formula & space group & system & method & remark & result \\
\hline
clean Ru(0001) & - & Cl atom (bonded to Si, and to Ru of the surface; one of 2 alike) of intact adsorbed SiMe2Cl2, adsorbed at a surface density of 0.99 × 10¹⁴ per cm² & PBEsol ΔSCF on r2SCAN+rVV10 geometries & not checked against measurements; at best metastable, as a reacted form is lower & core-level Cl 2p3/2 binding-energy shift (relative to Cl bonded to Si in gaseous SiMe2Cl2, after adding the adsorbate-free surface's work function) -0.44 eV \\
the gas-phase protolysis HfF4 + CH3CH(CH3)OH → Hf(CH3CH(CH3)O)F3 + HF & - & - & transition-state theory with Eckart tunneling on PBE0-D3(BJ)//ωB97X-D3(BJ) & the same calculation in ωB97M-V missed its lab check on rates; overstated, as the saddle lies below the reactants & log10 of the bimolecular rate constant in cm³/(molecule·s) at 100 °C (high-pressure limit) -13.6; log10 of the bimolecular rate constant in cm³/(molecule·s) at 200 °C (high-pressure limit) -13.8; log10 of the bimolecular rate constant in cm³/(molecule·s) at 300 °C (high-pressure limit) -14.0; log10 of the bimolecular rate constant in cm³/(molecule·s) at 400 °C (high-pressure limit) -14.2 \\
a-In-Zn-O (cation ratio In:Zn = 1:2) & - & 24 In atoms, sample 4, generated by quenching, no defect introduced & r2SCAN & not checked against measurements; a learned potential made the glass & rms deviation of per-atom initial-state In 1s shifts from their mean 0.21 eV; lowest initial-state In 1s BE shift relative to the site average -0.38 eV; maximum initial-state In 1s binding-energy shift relative to the mean over these atoms 0.48 eV \\
a-InGaZnO (In:Ga:Zn = 1:3:2) & - & In atom (with a share of the trapped electrons; neighbours O at 2.12, 2.15, 2.21 and 2.23 Å; nearest metal In at 2.74 Å; 3.24 Å from the defect) at interstitial H (charge -1; as a hydroxyl; nearest metals Ga at 2.3 Å, Zn at 2.5 Å, Zn at 3.0 Å, In at 3.2 Å and Zn at 3.4 Å) & HSE06 on r2SCAN geometries & such values missed their lab check, which had only other elements; a learned potential made the glass; metals trap two of the electrons, and in HSE06 such forms are almost never as stable as charge +1; the sign means little, as η is near 1 & indium-115 quadrupolar coupling C_Q -121 MHz; asymmetry parameter η of the electric field gradient tensor 0.90 \\
polar orthorhombic (Pca21) HfO$_{2}$ with Gd on 6.25% of the cation sites and compensating vacancies on 1.56% of the O sites & - & in-plane cell vectors of the polar phase's (001) plane scaled by +3% biaxial strain, own orientation of lowest energy, one special quasi-random Hf$_{30}$Gd$_{2}$O$_{63}$ cell & PBEsol & not checked against measurements & energy relative to the polar orthorhombic Pca2_1 film -24.7 meV per formula unit \\
B at the coincidence interface of Cu(111) with Ti-terminated TiN(111) & - & one solute atom per 0.66 nm², matched at 4:3 surface cells, rotated by 30°, TiN strained by -2.4% and -2.4% & PBEsol & the same calculation in r2SCAN missed its lab check; an idealized interface, with no sites tried inside the TiN; the conductor would break within itself first & ΔW$_{sep}$ per solute atom (Rice-Wang), solute on the Cu fracture surface, negative for embrittlement 0.94 eV \\
Ge & #194 & hexagonal-diamond structure, in tension along [10-10], other stresses relaxed & RPBE & - & Cauchy stress at 1% tensile strain 1.08 GPa; Cauchy stress at 2.5% tensile strain 2.62 GPa; Cauchy stress at 5% tensile strain 5.02 GPa; Cauchy stress at 7.5% tensile strain 6.98 GPa; Cauchy stress at 10% tensile strain 8.47 GPa; Cauchy stress at 12.5% tensile strain 9.64 GPa \\
rutile TiO2 & P42/mnm & Ni on Ti's site, charge -2, spin 1, about D2h symmetry, nucleus: Ni with 6 O at 2.04 to 2.05 Å, part of the defect and with the most spin & HSE06 & transition-metal guests' couplings missed their lab check; much of the isotropic part may be the PAW potential's error; the orbital term is left out, and may be large & principal component of A(⁶¹Ni) with the smallest absolute value 62.6 MHz; intermediate-magnitude principal value of the ⁶¹Ni hyperfine tensor 71.4 MHz; largest-magnitude eigenvalue of the nickel-61 hyperfine coupling tensor 79.8 MHz; core spin-polarization part of the ⁶¹Ni Fermi contact interaction 86.4 MHz \\
interstitial O near the orthorhombic Hf$_{0.5}$Zr$_{0.5}$O$_{2}$(100)/amorphous SiO$_{2}$ interface & - & depth of 4.8 Å in amorphous SiO$_{2}$ from interface 1, 2 Si neighbor(s) in charge state 0, 2 Si neighbor(s) in charge state -2 & r2SCAN & one site in one model; shallow levels aren't counted; the defect moves or rebonds away from this site; its depth differs with its charge & favored charge state at E$_{F}$ = E$_{V}$ of orthorhombic Hf$_{0.5}$Zr$_{0.5}$O$_{2}$ 0.00 e; equilibrium defect charge state for E$_{F}$ at the orthorhombic Hf$_{0.5}$Zr$_{0.5}$O$_{2}$ CBM -2 e \\
inward diffusion of F at the Co/Si-terminated CoSi2(110) surface & - & the most weakly bound atom of an adsorbed layer of 9.9 F atoms/nm² (8 per cell), with the others left on the surface, from its most stable site up to 2.15 Å deep to that 2.15 to 4.3 Å deep & r2SCAN+rVV10 + harmonic transition-state theory on rescaled rev-vdW-DF2 geometries and vibrations & not checked against measurements; the shallow and deep sites lie at nearly one depth; the layer reconstructs the surface, and other reconstructions may be lower & log₁₀(k/s⁻¹) at 200 °C 6.2; log₁₀(k/s⁻¹) at 300 °C 7.4; log₁₀(k/s⁻¹) at 400 °C 8.2 \\
hydroxylated rutile-phase SnO$_{2}$(110) with 4.7 on-top OH and 4.7 bridging OH per square nanometre & - & adsorbed product of the step O-H* + AlMe3 → O-AlMe2* + CH4, adsorbed at a surface density of 0.78 × 10¹⁴ per cm² & r2SCAN on r2SCAN+rVV10 geometries & the product may have lower forms & change in vacuum level on adsorption (after minus before) 0.18 eV \\
InAl3P4 & P-43m & Sr on In's site, an ordered alloy & DD-RSH-CAM & - & Sr–P nearest-neighbour bond length for charge +3 2.93 Å; Δr(Sr) from the lattice site, q = +3 0.87 Å; Sr–P nearest-neighbour bond length for charge +2 2.88 Å; Δr(Sr) from the lattice site, q = +2 0.78 Å; Sr–P nearest-neighbour bond length for charge 0 2.79 Å; Δr(Sr) from the lattice site, q = 0 0.37 Å \\
a-In-Ga-O (cation ratio In:Ga = 1:1) & - & O atom (bonded to 2 In and 1 Ga; 2.98 Å from the defect) at interstitial H (charge -1; as H on metal; nearest metals In at 1.8 Å, In at 2.2 Å, In at 2.5 Å, Ga at 3.0 Å and Ga at 3.2 Å) & r2SCAN & not checked against measurements; a learned potential made the glass; usually not the lowest form at this charge; without the cell's charged background, about 0.2 eV higher per unit of positive charge; with the core hole its sign may differ & initial-state ΔBE(O 1s) vs. the O mean in the defect-free film -0.35 eV; O 1s binding energy shift in the initial-state approximation, relative to the same atom without the defect -0.28 eV \\
H loss from adsorbed (CH3)2NNH2 to give CH3N(CH2)NH2* and H* on Mo(110) after preadsorption of 2.3 C5H5 per nm² & - & slab area 1.75 × 10⁻¹⁴ cm² per cell & optB88-vdW//rev-vdW-DF2 & the same calculation in rev-vdW-DF2 missed its lab check on clean surfaces' barriers; any barrier to entering the layer is left out & saddle-point energy with respect to the gaseous reactant -0.67 eV \\
a-In-Ga-O (cation ratio In:Ga = 2:1) & - & O atom (bonded to 2 In and 1 Ga; 3.89 Å from the defect) at an O vacancy holding one H (charge -1; as H on metal; the missing O was bonded to 2 In and 1 Ga; nearest metals Ga at 1.5 Å, In at 2.0 Å, In at 2.6 Å, In at 3.2 Å and Ga at 3.2 Å) & HSE06 on r2SCAN geometries & such values missed their lab check; a learned potential made the glass; it may ionize in a larger cell; metals trap two of the electrons, and in HSE06 such forms are almost never as stable as charge +1 & C_Q (e²qQ/h) of ¹⁷O 4.28 MHz \\
a-In-Ga-O (cation ratio In:Ga = 1:5) & - & Ga atom (bonded to 4 O; 2.96 Å from the defect) at an O vacancy holding one H (charge -1; as H on metal; the missing O was bonded to 1 In and 2 Ga; nearest metals Ga at 1.7 Å, In at 1.9 Å, Ga at 2.1 Å, Ga at 3.1 Å and Ga at 3.6 Å) & LAK on r2SCAN geometries & such values missed their lab check; a learned potential made the glass; metals trap two of the electrons, and in HSE06 such forms are almost never as stable as charge +1; the sign means little, as η is near 1 & ⁷¹Ga quadrupolar coupling constant C_Q 15.3 MHz \\